We ran rev-vdW-DF2 on AlInSe5 (Cc) and found that its E$_{mix}$ (ref. In$_2$Se$_5$ and Al$_2$Se$_5$, both Cc) is 7.114 meV per atom.